{"formula": "tetragonal Ba2PbSnO6", "sg": "P4/mmm, No. 123", "case": "ε_[100] = -1.5%, uniaxial", "xc": "PBEsol", "remark": "doubtful", "density of states within about 0.2 eV of the Fermi energy [states/eV per atom]": 0.041}
{"formula": "tetragonal TiTaRu2", "sg": "P4/mmm, No. 123", "case": "-2% biaxial strain parallel to (110)", "xc": "AM05", "density of states within about 0.2 eV of the Fermi energy [states/eV per atom]": 0.757, "Fermi velocity averaged over the Fermi surface [10⁵ m/s]": 3.291, "strain energy E_s [meV/atom]": 13.52, "⟨σ_∥⟩ (tension positive) [GPa]": -7.647}